Formula & Space group & System & Functional & Result \\
\hline
PtNbSe$_{4}$ & P2/m, no. 10 & cell parameters taken from ZrNbSe$_{4}$ & r2SCAN+D3(BJ) & ⟨d$_{NN}$⟩ 2.548 Å; Pt-site bond length averaged over the 6 nearest neighbours 2.540 Å \\
AlBN2 & P-4m2 & at 10 GPa & LDA & average volume per atom 8 Å3/atom \\
CuAgSO$_{4}$ & I$\bar{4}$, no. 82 & - & PBEsol & lowest ω$_{opt}$(Γ) (< 0 if imaginary) 32.20 cm^-1 \\
La$_{2}$GaAl$_{2}$Ge & P$\bar{6}$m2, no. 187 & ε$_{biax}$ = -0.5% in the (0001) plane & HISS+SOC & average volume per atom 24 Å3/atom \\
Sr$_{2}$SeTe & P4/mmm, no. 123 & - & PBEsol & average volume per atom 33 Å3/atom \\
HfPtSSe$_{3}$ & P3m1, no. 156 & - & HSE06+D3 & average volume per atom 23 Å3/atom \\
ZnSnF$_{6}$ (zinc hexafluorostannate) & R$\bar{3}$, no. 148 & - & PBEsol & lowest ω$_{opt}$(Γ) (< 0 if imaginary) 104.6 cm^-1; average high-frequency dielectric constant 2.397; directionally averaged long-wavelength refractive index 1.548; extraordinary minus ordinary refractive index 0.013 \\
Sn$_{2}$Pt$_{2}$S$_{7}$Te & Cm, no. 8 & strained +1.8% in shear between [001] and [010] & HSEsol & calculated min. direct gap 1.416 eV \\